Simulation summary

With ωB97M-V//ωB97X-D3(BJ), we obtain for gaseous OsI3 (name: osmium triiodide) an Os 5d component of the MO emptied upon vertical ionization of 85 %, an Os 6s component of the MO emptied upon vertical ionization of 13 % and a r_rms of the orbital vacated on vertical ionisation of 1.2 angstrom. Calculations on the sublimation Ga2(OtBu)6(s) → Ga2(OtBu)6(g) (molecular crystal, space group P-1, 1 formula unit per primitive cell, hypothetical packing copied from the In analogue, an ordered model of a disordered crystal) with rev-vdW-DF2 (remark: this method missed its lab check on differences between like compounds; probably too high, as the crystal has no thermal expansion or disorder) yield a ΔS_subl (T = 298 K, P = 1 bar) of 256 J/(mol K). Calculations on a Fe_Si center in zinc blende carborundum with DD-RSH-CAM (remark: this method missed its lab check on levels) yield a zero-phonon line for electron capture in charge state 0 of 1.48 eV, a Franck–Condon shift for electron capture at charge 0 of 0.26 eV, an average phonon energy ⟨ħω⟩ for electron trapping at a defect of charge 0 of 86 meV, a Huang–Rhys factor S (lower bound, electron capture, q = 0) of 3.1, a classical ΔEb for nonradiative electron capture at charge 0 of 1.42 eV and a peak emission energy Eem for electron capture at charge 0 (if radiative) of 1.22 eV. With a collision-limit estimate on PBE0-D3(BJ), we obtain for the gas-phase reaction WBr2 → WBr + Br (remark: not checked against measurements; a ground state's spin is unsure) a log10 of the upper limit to the high-pressure-limit rate constant (s⁻¹) at 200 °C of -25.5, a log10 of the upper limit to the high-pressure-limit rate constant (s⁻¹) at 300 °C of -18.3 and a log10 of the upper limit to the high-pressure-limit rate constant (s⁻¹) at 400 °C of -13.3.